Calculated properties

When NbMoSe4 [P-6m2] (-3.6% biaxial strain in the (0001) plane) is calculated with GFN1-xTB (tight binding) (remark: doubtful: it relaxed to a cell whose proportions differ from the given one's by over 8%), the density of states within about 0.2 eV of the Fermi level is 0.798 states/eV per atom, the energy relative to the unstrained cell is 20.95 meV/atom and the mean in-plane stress, positive in tension is -5.206 GPa.
When silver plumbite [C2/c, #15] (-1% uniaxial strain along [100]) is calculated with PBE (remark: doubtful), the hole mass (harmonic mean over directions) is 1.029 m_e.
We ran SevenNet-0 (machine-learned potential) on Hf₂N₂O [C2/c, #15] (-1% biaxial strain in the (001) plane) and found that its volume is 12.5 Å³/atom.
We ran PBE on C₂GaV [P6₃mc, #186] and found that its lattice constant a is 3.314 Å, its lattice constant c is 10.53 Å, its density is 4.798 g/cm³ and its mean distance to the nearest neighbour is 1.925 Å.